DFT results

When Al2SiO5 (#15) is calculated with r²SCAN, the formation energy from the elements is -3.1 eV atom⁻¹. In the lab, Al2SiO5 (sillimanite, Pnma) shows a formation enthalpy of -2587.8 kJ/mol, or -3.3525 eV/atom (298 K).
When the copper nickel oxide Cu3NiO4 (#2) is calculated with r2SCAN+U, the formation energy from the elements is -0.9 eV atom⁻¹.